First-principles data

Compound & Space group & System & Method & Remark & Result \\
\hline
amorphous In-Zn oxide (In:Zn = 1:2) & - & Zn atom (bonded to 4 O; 3.26 Å from the defect) at interstitial H (charge -1; as H on metal; nearest metals Zn at 1.8 Å, In at 2.0 Å, Zn at 2.8 Å, Zn at 3.0 Å and In at 3.0 Å) & r2SCAN meta-GGA & not checked against measurements; a learned potential made the glass; usually not the lowest form at this charge; without the cell's charged background, about 0.2 eV higher per unit of positive charge; with the core hole its sign may differ & initial-state contribution to the Zn 1s binding energy shift from the average over Zn atoms in the defect-free film -0.05 eV; ΔE$_B$(Zn 1s, initial state) with respect to the same site in the defect-free cell -0.05 eV \\
adsorbate-free Al (111) facet & - & C atom (bonded to 3 H and N; one of 2 alike) of intact adsorbed SiH3(NMe2), coverage 0.91 per nm² & r2SCAN ΔSCF on r2SCAN+rVV10 geometries & its lab check passed, but had no case like this; the hole is probably overscreened in this small cell & C 1s binding energy (referenced to the Fermi level, calibrated to one measured line) 286.53 eV \\
dissociation of adsorbed CH$_3$N(CH$_3$)CH$_2$C(CH$_3$)O into CH$_3$CCH$_2$N(CH$_3$)CH$_3$* and O* on Al-terminated NiAl(100) & - & - & r2SCAN+rVV10//rev-vdW-DF2 & not checked against measurements & energy of reaction with all species adsorbed separately -1.03 eV \\
AlGa$_3$P$_4$ & P$\bar{4}$3m & Li incorporated on the Ga sublattice, an ordered alloy, with the pure elements as reservoirs & rev-vdW-DF2 with HSE06 band edges & not checked against measurements & formation energy for E$_F$ in the middle of the band gap 0.92 eV; favored charge state for the Fermi level at the gap center -2 e \\
Zn$_2$SnO$_4$ (P$_{4122}$) with substitutional W_Zn on 3.12% of Zn sites, 7.7×10²⁰ /cm³ & - & periodic array of neutral dopants, site beside 6 O, at the undoped r2SCAN lattice, site symmetry 2, no spin-orbit coupling & LAK on r2SCAN geometries & the same calculation in HSE06 missed its lab check & BM shift (undoped host, RBA, same electron density n) 0.942 eV; optical effective mass m*$_{opt}$ from rigidly filling the undoped host's conduction band with as many electrons 0.400 m_0; unscreened plasma energy of the undoped host in the rigid-band approximation at the same electron concentration 1.63 eV \\
Re diffusion along the (11$\bar{2}$1)[1$\bar{1}$00] symmetric tilt grain boundary in hcp Ru & - & - & r2SCAN meta-GGA & this method missed its lab check & solute segregation energy from the preferred site in bulk ruthenium (negative for binding) -0.05 eV \\
ZrN & Fm$\bar{3}$m & in shear on (111) along [1-10], other stresses relaxed & r2SCAN meta-GGA & - & true shear stress at a shear strain of 21% 28.4 GPa; true shear stress at a shear strain of 24.5% 29.2 GPa; true shear stress at a shear strain of 28% 28.8 GPa; true shear stress at a shear strain of 31.5% 26.8 GPa \\
H at the Σ7 (321)[-111] symmetric tilt grain boundary in fcc Ir & - & interstitial, 3.62 solute atoms per nm² & PBEsol + Landauer transport & the same calculation in r2SCAN missed its lab check on pure metals' clean boundaries; may not be converged & additional specific resistance due to the solute -0.048 fΩ m²; RA product 0.676 fΩ m²; mean reflection coefficient for electrons 57.7 %; area-normalised Landauer conductance, G/A 0.8539 ×10¹⁵ S/m² \\
HfZrO4 & P21 & Gd on Zr's site, an ordered alloy & DD-RSH-CAM & - & off-centre displacement of the Gd atom at charge +1 0.05 Å \\
Mn diffusion along the Σ17 (410)[001] symmetric tilt grain boundary in fcc Cu & - & - & r2SCAN meta-GGA & this method missed its lab check; may depend on the cell's width & Mn interstitial(cy) migration barrier along [001] 0.98 eV; Mn interstitial(cy) migration barrier along [1$\bar{4}$0] 1.83 eV \\
pre-reaction complex of the gas-phase ligand exchange WHCl$_4$ + BH$_3$ → WH$_2$Cl$_3$ + BH$_2$Cl & - & doublet & ωB97X-V & - & B–Cl distance (bond formed in the reaction) 3.24 Å; Mayer bond order of the B–Cl bond formed in the reaction 0.00 \\
zinc blende GaN with Cr on 8.33% of the cation sites & - & stress-free, one quasi-random Ga44Cr4N48 cell & r2SCAN+rVV10 & - & average QTAIM atomic charge of Ga 1.65 e; average QTAIM atomic charge of Cr 1.56 e; average QTAIM atomic charge of N -1.64 e \\